First-principles data

Task: estimate the transition-state theory on rev-vdW-DF2//r²SCAN+rVV10 result for the reaction [C4H10O2Si]H* + Ru(EtCp)2 → [C4H10O2Si]Ru(EtCp)* + EtCpH (Ru(EtCp)2 = bis(ethylcyclopentadienyl)ruthenium) at a full inhibitor layer of butyltrihydroxysilane (bound by Si(nBu)(OH)3 + H* → SiC4H11O2* + H2O; 2.8 per nm²) on OH-terminated amorphous SiO2 (4.1 OH nm⁻²) (1.45 nm² cell, gas at 10 Pa) (remark: not checked against measurements; one patch of a glass that a learned potential made; the slab has a lower form; with estimated vibrations).
Answer: log10(k_des/s⁻¹) of the gaseous product at 250 °C 6.5 and log10 of the reaction probability at 250 °C -19.2

Task: estimate the transition-state theory on HSE06-D3(BJ)//r²SCAN+rVV10 result for the reaction Ge-H* + MoO2Cl2 → Ge-Cl* + MoHO2Cl on 2×1-reconstructed Ge(100) with both atoms of each dimer terminated by one H apiece (1.28 nm² cell, gas at 10 Pa) (remark: not checked against measurements).
Answer: log10(k_des/s⁻¹) of the gaseous product at 250 °C 11.7

Task: estimate the transition-state theory on r²SCAN+rVV10 result for the reaction Ru(tmm)(CO)3 → Ru(tmm)(CO)2* + CO (Ru(tmm)(CO)3 = tricarbonyl(trimethylenemethane)ruthenium) at a full inhibitor layer of (dimethylamino)trimethylsilane (bound by SiMe3(NMe2) → SiC3H9* + C2H6N*; 0.8 per nm²) on bare amorphous HfO2 surface (1.19 nm² cell, gas at 10 Pa) (remark: not checked against measurements; one patch of a glass that a learned potential made; with estimated vibrations).
Answer: log10(k_des/s⁻¹) of the gaseous product at 250 °C 12.8 and log10 of the reaction probability at 250 °C -11.4

Task: estimate the transition-state theory on r²SCAN+rVV10 result for the reaction C4H12NOSi* + H2 → C4H13NOSi + H* at a full inhibitor layer of bis(dimethylamino)dimethylsilane (bound by SiMe2(NMe2)2 + H* → SiC4H12N* + C2H7N; 2.8 per nm²) on wurtzite CoO(0001) with 5.7 bridging OH per nm² (a model of native cobalt oxide) (1.40 nm² cell, gas at 10 Pa) (remark: this method missed its lab check on layers' densities and losses).
Answer: log10(k_des/s⁻¹) of the gaseous product at 250 °C 10.7 and log10 of the reaction probability at 250 °C -11.8

Task: estimate the transition-state theory on r²SCAN+rVV10 result for the reaction Ru(acac)(CO)2* + H2 → RuH(CO)2* + Hacac on amorphous Al2O3 with 7.2 OH per nm², carrying the product of O-H* + Ru(acac)2(CO)2 → O-Ru(acac)(CO)2* + Hacac (2.22 nm² cell, gas at 10 Pa) (remark: not checked against measurements; one patch of a glass that a learned potential made; the slab has a lower form).
Answer: log10(k_des/s⁻¹) of the gaseous product at 250 °C 10.0 and log10 of the reaction probability at 250 °C -5.2

Q: What does transition-state theory on r²SCAN+rVV10 give for the reaction [C6H5N]H* + ZnEt2 → [C6H5N]ZnEt* + C2H6 (ZnEt2 = diethylzinc) at a full inhibitor layer of aniline (bound by aniline → C6H6N* + ½ H2; 4.5 per nm²), less one molecule per cell, on bare TiN(100) (1.78 nm² cell, gas at 10 Pa) (remark: not checked against measurements; its electronic state is in doubt; with estimated vibrations)?
A: The log10(k_des/s⁻¹) of the gaseous product at 250 °C is 11.3.

Q: What does transition-state theory on optB88-vdW//r²SCAN+rVV10 give for the reaction [C2H5O]* + MoCl5 → Cl* + [C2H5O]MoCl4 at a full inhibitor layer of ethanol (bound by EtOH → C2H5O* + H*; 5.1 per nm²) on bare C54-phase TiSi2(001) (1.57 nm² cell, gas at 10 Pa) (remark: not checked against measurements; the separated products may be too high; the slab has a lower form; with estimated vibrations)?
A: The log10(k_des/s⁻¹) of the gaseous product at 400 °C is 12.5.

Task: estimate the transition-state theory on r²SCAN+rVV10 result for the reaction N-H* + HfCl4 → N-HfCl3* + HCl at a full inhibitor layer of pinacolborane (bound by HBpin + H* → BC6H12O2* + H2; 1.7 per nm²), less one molecule per cell, on amorphous Si3N4 with 4.3×10¹⁴ cm⁻² NH2 and 4.3×10¹⁴ cm⁻² NH (1.16 nm² cell, gas at 10 Pa) (remark: not checked against measurements; its edge-sharing tetrahedra may be unusually reactive; one patch of a glass that a learned potential made; the slab has a lower form; with estimated vibrations).
Answer: log10(k_des/s⁻¹) of the gaseous product at 250 °C 10.8 and log10 of the reaction probability at 250 °C 0.0

Task: estimate the transition-state theory on r²SCAN+rVV10 result for the reaction C2H5O* + H2 → EtOH + H* at a full inhibitor layer of ethanol (bound by EtOH + OH* → C2H5O* + H2O; 4.5 per nm²) on hydroxylated m-ZrO2(-111), bridging OH coverage 4.5 nm⁻² (1.33 nm² cell, gas at 10 Pa) (remark: this method missed its lab check on layers' densities and losses).
Answer: log10(k_des/s⁻¹) of the gaseous product at 250 °C 6.9 and log10 of the reaction probability at 250 °C -18.1

Task: estimate the transition-state theory on optB88-vdW//r²SCAN+rVV10 result for the reaction [CHO2]* + Mo(CO)6 → [CHO2]Mo(CO)5* + CO at a full inhibitor layer of HCOOH (bound by HCOOH → CHO2* + ½ H2; 7.2 per nm²), less one molecule per cell, on Mo (110), bare (1.54 nm² cell, gas at 10 Pa) (remark: not checked against measurements; with estimated vibrations).
Answer: log10(k_des/s⁻¹) of the gaseous product at 250 °C 3.0 and log10 of the reaction probability at 250 °C -14.8

Task: estimate the transition-state theory on r²SCAN+rVV10 result for the reaction C4H12NOSi* + H2 → C4H13NOSi + H* at a full inhibitor layer of bis(dimethylamino)dimethylsilane (bound by SiMe2(NMe2)2 + H* → SiC4H12N* + C2H7N; 1.9 per nm²) on model Ru native oxide: disordered RuO2 overlayer on Ru(0001), 3.8 OH per nm² (1.57 nm² cell, gas at 10 Pa) (remark: this method missed its lab check on layers' densities and losses; one patch of a glass that a learned potential made; the reference surface relaxed to a lower form; the surface rearranged as it relaxed).
Answer: log10(k_des/s⁻¹) of the gaseous product at 250 °C 4.9 and log10 of the reaction probability at 250 °C -5.6

Q: What does transition-state theory on optB88-vdW//r²SCAN+rVV10 give for the reaction [C6H17N2Si]* + Ru(PhEt)(Et-chd) → [C6H17N2Si]Ru(PhEt)* + Et-chd (Ru(PhEt)(Et-chd) = (1-ethyl-1,4-cyclohexadiene)(ethylbenzene)ruthenium) at a full inhibitor layer of bis(dimethylamino)dimethylsilane (bound by SiMe2(NMe2)2 → SiC6H17N2* + ½ H2; 1.9 per nm²) on bare Ru(0001) (1.57 nm² cell, gas at 10 Pa) (remark: not checked against measurements; the separated products may be too high; with estimated vibrations)?
A: The log10(k_des/s⁻¹) of the gaseous product at 250 °C is 7.4.

Q: What does transition-state theory on r²SCAN+rVV10 give for the reaction MoO2Br* + H2 → MoHO2* + HBr on Cu2O(100) with 5.6 bridging OH per nm² (a model of copper's native oxide), carrying the product of O-H* + MoO2Br2 → O-MoO2Br* + HBr (1.43 nm² cell, gas at 10 Pa) (remark: not checked against measurements)?
A: The log10(k_des/s⁻¹) of the gaseous product at 250 °C is 11.6 and the log10 of the reaction probability at 250 °C is -15.4.

Task: estimate the transition-state theory on r²SCAN+rVV10 result for the reaction MoO2(acac)* + H2 → MoHO2* + Hacac on MoO2(acac)2-exposed amorphous Ta2O5 (4.7 OH·nm⁻²) carrying O-MoO2(acac)* from reaction with O-H*, with Hacac released (1.27 nm² cell, gas at 10 Pa) (remark: not checked against measurements; one patch of a glass that a learned potential made; the precursor's own reaction is doubtful; the reference surface relaxed to a lower form; the slab has a lower form).
Answer: log10(k_des/s⁻¹) of the gaseous product at 250 °C 4.3 and log10 of the reaction probability at 250 °C -15.1

Task: estimate the transition-state theory on optB88-vdW//r²SCAN+rVV10 result for the reaction [C4H9S]* + Hf(NMe2)4 → NMe2* + [C4H9S]Hf(NMe2)3 (Hf(NMe2)4 = tetrakis(dimethylamido)hafnium) at a full inhibitor layer of butanethiol (bound by BuSH → C4H9S* + H*; 4.4 per nm²), less one molecule per cell, on bare NiSi(010) slab cut from the Pnma cell with b as its shortest edge (1.13 nm² cell, gas at 10 Pa) (remark: not checked against measurements; other bonds change too; the reference layer relaxed to a lower form; the slab has a lower form; with estimated vibrations).
Answer: log10(k_des/s⁻¹) of the gaseous product at 250 °C 10.6